O vacancy with added NH near the a-SiO2/a-InGaZnO4 interface, 1.3 Å into the amorphous InGaZnO4 from interface 1 by HSE06 (remark: one site in one model) → M_tot (spin) for charge state +1 1 Bohr magnetons, largest Hirshfeld atomic magnetic moment, on N, in charge state +1 0.81 Bohr magnetons
Si(100) 2×1 with both atoms of every dimer bearing one H, etch step (*Si)2(*SiH)SiH + H2O(g) → (*Si)2SiH(OH) + *SiH2 (H2O breaking the Si-Si dimer bond), 1.18 nm² cell by rev-vdW-DF2//r2SCAN+rVV10 (remark: r2SCAN+rVV10 missed its lab check on barriers) → energy barrier from the adsorbed state 1.27 eV, transition-state energy relative to the separated reactants 1.06 eV, energy barrier for the back reaction 1.77 eV, max_(i<j) (Ej − Ei) along the reaction path 1.27 eV
borazine adsorbed on α-cristobalite SiO2(101) with 4.9 single silanols per nm², coverage 0.61 per nm², intact by HSE06-D3//r2SCAN+rVV10 (remark: the same calculation in r2SCAN+rVV10 missed its lab check) → E_slab+ads − E_slab − E_ads,free -0.60 eV
free-standing (110) slab of monoclinic (P21/c) ZrO2 with 8 cation layers, with 1 × (3 O replaced by 2 N) on each face per 39 Å² cell by r2SCAN+rVV10 (remark: not checked against measurements) → average bond length d_avg of surface O coordinated to 2 metal atoms 2.07 Å, average Bader charge on surface O atoms bonded to 2 cations -1.38 e, average bond length d_avg of surface O coordinated to 3 metal atoms 2.13 Å, average Bader charge on surface O atoms bonded to 3 cations -1.32 e
HfO2 (space group Pca21), vacancy of O next to a vacancy of O, in its lowest form at each charge by HSE06 (remark: the pair may not be bound; the supercell may bias an open shell's anisotropy; a doubtful electronic state; not checked against measurements) → ε(+2/+1) − E_VBM at ΔV/V = -1.5% (hydrostatic) 3.695 eV, ε(+2/+1) − E_VBM at ΔV/V = +1.5% (hydrostatic) 3.781 eV, CTL (+2/+1) referenced to the valence band edge, +2% in-plane biaxial strain on (001) 3.835 eV, thermodynamic transition level ε(+2/+1) relative to the valence band maximum, uniaxial stress along [100] giving -1% strain 3.721 eV, thermodynamic transition level ε(+2/+1) relative to the valence band maximum, uniaxial stress along [100] giving +1% strain 3.756 eV
dissociation step *Ru(CH2CHCHCH2)(CO) → *Ru(CH2CHCHCH2) + *CO on the (0001) facet of Ru by RPBE//rev-vdW-DF2 (remark: this method puts whole depositions too far uphill) → reaction energy for separately adsorbed reactants and products -0.14 eV
reaction Ru(Me-amd)(CO)2* → Ru(Me-amd)(CO)* + CO* on Al-terminated RuAl(100), Me-amd: N,N'-dimethylacetamidinate by optB88-vdW//rev-vdW-DF2 (remark: this method puts whole depositions too far uphill) → reaction energy for separately adsorbed reactants and products 0.57 eV
H/GaN(0001), with the reaction site excluded from the H coverage, reaction NH3(g) + CH3* → NH2* + CH4(g) (exchange with a surface group; the molecule's H atom bonds to the surface group's C atom, and the rest of the molecule stays on the surface) at a surface In atom next to Ga, H on three top atoms in four, a neighbouring Ga bears H, 1.05 nm² cell by rev-vdW-DF2//r2SCAN+rVV10 (remark: not checked against measurements) → pre-reaction adsorption energy, negative when bound -1.68 eV, E(separated products) − E(separated reactants) -0.82 eV, ΔE_rxn from the separated reactants to the adsorbed products, prior to desorption -1.07 eV, energy cost of desorbing the gaseous product from the surface 0.24 eV
C3H3O4⁻(aq), singlet, closed by a hydrogen bond from an acidic OH to another of its oxygens, protonated at carboxyl O; ligand, in any protonation state: malonate by ωB97M-V/SMD//B3LYP-D4 with no outer waters → q_IAO(most negative donor atom) -0.72 e, max q_IAO(H) 0.385 e
a-Al2O3/a-In3GaZn2O8 stack, O atom (bonded to 3 Al at 1.74 to 1.79 Å; 2.3 Å from the defect's centre; 5.2 Å into the amorphous Al2O3 from the interface) at an O vacancy (charge 0; 4.2 Å into the amorphous Al2O3 from the interface) in a stack by r2SCAN ΔSCF on HSE06 geometries (remark: atoms' shifts narrowly missed their lab check; one small model of the interface; includes this model's interface dipole) → O 1s chemical shift from the average binding energy in the bulk-like region of the amorphous In3GaZn2O8 in the absence of the defect 1.03 eV
ytterbium-doped ZrO2, antipolar orthorhombic phase (Pbca), 6.25% of cation sites doped, 1.56% of oxygen sites vacant as compensation, stress-free, one quasi-random Zr30Yb2O63 cell by r2SCAN+rVV10 → volume/cation 33.93 Å^3
the coincidence interface of NiAl(110) with Si-terminated 3C-SiC(111), matched at 10:14 surface cells, rotated by 10.9°, SiC strained by 1.4% and -0.6% by RPBE (remark: the same calculation in r2SCAN missed its lab check; an idealized interface; its electronic or magnetic state is unsure) → work of adhesion (W_adh) 2.63 J m⁻², separation energy of the interface, with interfacial atoms staying on their original sides 2.63 J m⁻²
amorphous multicomponent oxide with In, Ga and Zn cations in a mole ratio of 1:1:4, Zn atom (neighbours O at 1.97, 2.04 and 2.06 Å; nearest metal Zn at 2.74 Å; 1.7 Å from the defect) with the most spin in its sphere at an O vacancy (charge +1; the missing O was bonded to 1 In and 3 Zn; nearest metals Zn at 1.7 Å, Zn at 1.7 Å, Zn at 1.9 Å, In at 2.4 Å and Ga at 3.6 Å) by r2SCAN (remark: not checked against measurements; a learned potential made the glass; the isotropic part lacks core polarization; this form is never the stable one in HSE06) → isotropic HFCC of ⁶⁷Zn 293 MHz, principal ⁶⁷Zn HFCC (smallest in magnitude) 285 MHz, ⁶⁷Zn hyperfine coupling Ayy (intermediate-magnitude principal value) 286 MHz, ⁶⁷Zn hyperfine principal value (largest in magnitude) 307 MHz
interstitial N atom in a stack of orthorhombic Hf0.5Zr0.5O2 sandwiched between W(001) electrodes, 1.5 Å from the electrode's outer plane at interface 1, 7.5×10¹³ per cm² by LAK (remark: one site in one model; not checked against measurements) → E^f at EF of the metal electrode, vs. N2 molecules -2.36 eV
In-Ga-O in the amorphous phase (In:Ga at. ratio 3:1), In atom (bonded to 6 O; 3.54 Å from the defect) at interstitial H (charge -1; as a hydroxyl; nearest metals In at 2.6 Å, In at 2.6 Å, In at 2.7 Å, Ga at 2.8 Å and Ga at 2.9 Å) by HSE06 on r2SCAN geometries (remark: such values missed their lab check, which had only other elements; a learned potential made the glass; it may ionize in a larger cell; metals trap two of the electrons, and in HSE06 such forms are almost never as stable as charge +1) → ¹¹⁵In quadrupolar coupling constant C_Q -117 MHz
amorphous multicomponent oxide with In, Ga and Zn cations in a mole ratio of 5:1:3, In atom (bonded to 5 O at 2.09 to 2.19 Å), defect-free, quenched sample 3 by r2SCAN (remark: such values missed their lab check, which had only other elements; a learned potential made the glass; the sign means little, as η is near 1) → ¹¹⁵In quadrupolar coupling constant C_Q 233 MHz, electric-field-gradient (EFG) asymmetry η 0.97
β-Si3N4(10-10) with NH2 and NH coverages of 4.5 and 4.5 nm⁻², band of the N-H stretch of NH bonded to two Si (6 modes per cell), 1.3 nm² cell by r2SCAN+rVV10 (remark: such values missed their lab check in r2SCAN+rVV10) → intensity-weighted centroid of the harmonic frequencies 3523 1/cm, Morse-estimated fundamental ν01 3364 1/cm, harmonic frequency ω of the deuterated analog (D for H) 2574 1/cm
the gas-phase ion-pair formation e⁻ + HfH3Cl → HfH3⁺ + Cl⁻ + e⁻ by CCSD(T)//ωB97X-D3(BJ) (remark: not checked against measurements) → thermodynamic energy threshold E_thr at 0 K 9.39 eV
pair of neutral Rb and Ru atoms in vacuum, lowest electronic state found, the interaction energy over the bare nuclei's repulsion by scalar-relativistic r2SCAN (remark: not checked against measurements) → interatomic screening function at 1.3 Å separation 0.00270, interatomic screening function at 1.4 Å separation 0.00186, interatomic screening function at 1.5 Å separation 0.00125, interatomic screening function at 1.6 Å separation 0.000819, interatomic screening function at 1.8 Å separation 0.000314, interatomic screening function at 2 Å separation 0.000102
neutral complex [Ti(C5HF6O2)(OH)3(H2O)] in water, distorted octahedral, singlet, ligand bound by 2 carbonyl O; ligand, in any protonation state: hexafluoroacetylacetonate by B3LYP-D4/C-PCM with no outer waters → shortest bond length from Ti to the ligand's carbonyl O 2.098 Å, longest bond length from Ti to the ligand's carbonyl O 2.138 Å, shortest distance from Ti to a coordinated hydroxide oxygen 1.827 Å, maximum Ti–OH bond distance 1.832 Å, Ti–O(water) bond distance 2.264 Å
gaseous TiCp(NH2)2⁻, triplet, anion of: diamido(cyclopentadienyl)titanium by r2SCAN-D4//ωB97X-D3(BJ) (remark: the singlet is spin-contaminated, so the true gap may differ much) → ΔE_elec(singlet − triplet) 0.18 eV
gallium nitride (GaN), gallium-on-nitrogen antisite, net spin 0 μB at charge +4 and 1 μB at charge +3 by r2SCAN (remark: one charge is never the lowest (negative U); such values missed their lab check) → 0 K emission peak width (FWHM) for capture of a CBM electron by the +4 charge state 0.38 eV
amorphous SiOC (9 at.% C, no H, modeled as Si42C10O64), one Xe atom, at one cell's bottleneck, in a ring of 12 Si, 1 C and 11 O atoms, centred 2.75 Å from the nearest atom of the undisturbed glass, closest contact Xe to O 2.95 Å by r2SCAN+rVV10 (remark: the glass is a bond-switching model; the top is approximate, as no saddle converged) → jump distance 6.3 Å, largest shift in position of a glass atom from before to after the hop 0.0 Å, ΔE‡ for that one hop from the shallower to the deeper site (coarser settings) 0.70 eV, activation energy for that single hop out of the deeper well (coarser computational settings) 0.73 eV
gas-phase reaction Co(iPr-amd)2 → Co(iPr-amd) + iPr-amd, iPr-amd: N,N'-diisopropylacetamidinato by PBE0-D3(BJ) (remark: not checked against measurements) → BDE_298 408.5 kJ/mol, ΔS of reaction at T = 298 K and p = 1 bar 202 J/(mol K)
wurtzite-structure AlN with 6.25% cation-site occupancy by hafnium and 2.08% charge-compensating metal-site vacancies, (0001) film at -2% biaxial strain, one quasi-random Al44Hf3N48 cell by r2SCAN+rVV10 → mean net Bader charge of Al 2.50 e, mean net Bader charge of Hf 2.33 e, mean net Bader charge of N -2.44 e
bare Mo(110), C atom (in C6H5S; bonded to H and 2 C, and to 2 Mo of the surface) of reacted PhSH (split into C6H5S (on Mo) and H (on Mo)), coverage 0.89 per nm² by PBEsol ΔSCF on r2SCAN+rVV10 geometries (remark: its lab check passed, but had no case like this; other products may be lower) → BE(C 1s) relative to the Fermi edge with single-line experimental calibration 284.65 eV
gaseous CoMe(CO), name: carbonyl(methyl)cobalt by ωB97X-D3(BJ) → Hirshfeld partial charge on cobalt 0.29 e, Hirshfeld fragment charge of the CH3 ligand -0.28 e, Hirshfeld (stockholder) charge of bound CO -0.01 e, integrated spin density on the Co atom (Hirshfeld partitioning) 2.08, Hirshfeld spin population on the methyl ligand 0.01, Hirshfeld spin population on the carbonyl ligand -0.10
one Zn adatom on pseudomorphic 2 ML Zn/Cu(111) by PBEsol (remark: the same calculation in r2SCAN+rVV10 missed its lab check on metal adatoms; the added element's arrangement is assumed) → Eb of the adatom relative to the free atom (negative = bound) -0.370 eV
H_i defect in amorphous In-Zn oxide, cation ratio In:Zn = 5:1, mean over sites by HISS (remark: a learned potential made the glass; leaves out levels buried in the valence band, so may be too shallow) → EKS(H, occupied) − EC at charge state -1 -2.27 eV
bare AlN(10-10) surface, surface Al atom (bonded to 3 N; 0.2 Å below the surface's top heavy atom; one of 6 alike) by HSE06 ΔSCF on r2SCAN+rVV10 geometries (remark: its lab check passed, but had no case like this) → Al 2p3/2 BE shift from the substrate signal 0.87 eV
amorphous In-Zn oxide (In:Zn = 1:1), O atom (bonded to 4 Zn; 3.82 Å from the defect) at interstitial H (charge +1; as a hydroxyl; nearest metals Zn at 2.2 Å, Zn at 2.3 Å, In at 2.4 Å, Zn at 2.8 Å and In at 2.9 Å) by r2SCAN (remark: not checked against measurements; a learned potential made the glass; without the cell's charged background, about 0.2 eV higher per unit of positive charge; with the core hole its sign may differ) → initial-state contribution to the O 1s binding energy shift from the average over O atoms in the defect-free film 0.03 eV, O 1s binding energy shift in the initial-state approximation, relative to the same atom without the defect 0.27 eV
bond-breaking step that turns adsorbed Ti(NH3)I3 into adsorbed Ti(NH2)I3 plus hydrogen adatom on N/Ti-terminated TiN(100) by RPBE//rev-vdW-DF2 (remark: this method puts whole depositions too far uphill) → reaction energy for separately adsorbed reactants and products -0.47 eV